| compound | symmetry | case | functional | remark | result |
|---|---|---|---|---|---|
| Pd2NiAg3Sn2 | Pm | - | r2SCAN | - | lattice parameter a 4.957 angstrom; lattice parameter b 4.607 angstrom; c-axis length 5.836 angstrom |
| Al2ZnCu4Mn | P4/mmm, No. 123 | neutral aluminum-on-manganese antisite defect, 32 atoms per supercell | EV93 | - | electronic DOS in a window of about ±0.4 eV centered on the Fermi energy 0.343 states/eV per atom; spin polarization near the Fermi level -19.31 %; net μ_spin per cell 9.905 μ_B; maximum site-projected spin moment 3.285 μ_B |
| Sb2S2Te | R3m, No. 160 | nanosheet, 1-layer | PBEsol+D3(BJ) | doubtful | electron affinity 4.0 eV |
| CoRu3Y2Si4 | P-4m2, No. 115 | substitutional iron impurity at the cobalt site, site fraction 1/4 | vdW-DF2 | - | electronic DOS in a window of about ±0.4 eV centered on the Fermi energy 0.507 states/eV per atom |
| Mo2VSe5Te | Cm | sheet, 1 layer | r2SCAN | doubtful: it includes the strain energy of another functional's geometry | E_f -0.7 eV atom⁻¹ |
| Cr2As | P4/nmm, No. 129 | substitutional manganese impurity at the chromium site (9-fold site), site fraction 1/16 | PBEsol+DMFT | - | max. long-lived d moment (PM state) 3.665 μ_B; largest instantaneous d-shell magnetic moment 3.887 μ_B |
| Au3Ag5 | Pmm2, No. 25 | - | MACE-MPA-0 (machine-learned potential) | - | E_f 0.0 eV atom⁻¹ |
| Al5Cr2Hf | C2/m, No. 12 | substitutional niobium impurity at the hafnium site, site fraction 1/4 | r2SCAN+rVV10 | doubtful: the cells may be in different spin or electronic states, so their differences needn't come from the stated change | ΔE_sub -3.7 eV |
| In7P5Sb2 | P1 | Sn substituting for In (site 1 of 7), 1 in 14 | r2SCAN | - | lattice parameter a 4.338 angstrom; lattice parameter b 7.445 angstrom; c-axis length 12.95 angstrom; average distance from the dopant site to its 4 nearest neighbors 2.732 angstrom; per-atom volume change ΔV/V0 0.994 % |
| AlV8Ge2(100) slab | C2/m, No. 12 | 10.8 Å thick film | r2SCAN | - | electron work function 4.1 eV |
| Al4Ca3SrO10 | P1, No. 1 | - | rigid-ion Morse (force field) | - | average volume per atom 12 Å³ per atom |
| Zn2TlRbSb2 | P-3m1, No. 164 | - | PBEsol | - | single-crystal elastic constant C33 29.84 GPa; single-crystal elastic constant C44 13.66 GPa; ν_VRH 0.262; longitudinal wave velocity of the polycrystalline aggregate 2.973 km s⁻¹; aggregate shear-wave velocity VS 1.689 km s⁻¹; Debye temperature from elastic constants 179.5 K |
| In2K3Br5 | I4/mmm, No. 139 | neutral indium-on-potassium antisite defect (site 1 of 2), 30-atom supercell, referenced to the pure elements | HSE06 | doubtful: it includes the strain energy of another functional's geometry | defect formation energy 2.4 eV |
| Bi5Se8(001) slab | F-43m, No. 216 | 17.9 Å thick film | r2SCAN | - | electronic DOS in a window of about ±0.2 eV centered on the Fermi energy 0.373 states/eV per atom |
| Mn2La3N5(010) slab | Immm, No. 71 | 3.7 Å thick film | r2SCAN | not the ground state | net spin moment 0.6 Bohr magnetons per atom |
| Fe14MnGe | Cmmm, No. 65 | - | r2SCAN | - | lattice parameter a 5.764 angstrom; lattice parameter b 8.142 angstrom; c-axis length 8.125 angstrom |